r²SCAN gives an In atom (bonded to 6 O; 3.96 Å from the defect) at an O vacancy (charge +2; the missing O was bonded to 3 In; nearest metals In at 2.3 Å, In at 2.6 Å, In at 2.7 Å, Ga at 2.8 Å and Ga at 3.1 Å) in amorphous InGaZnO4 (cooled at 3 K/ps) (remark: not checked against measurements; a learned potential made the glass; without the cell's charged background, about 0.2 eV higher per unit of positive charge; with the core hole its sign may differ) an initial-state chemical shift of the In 1s binding energy from its mean in the defect-free film of -0.27 eV and an initial-state In 1s core-level binding energy shift relative to the same atom in the defect-free structure of -0.02 eV.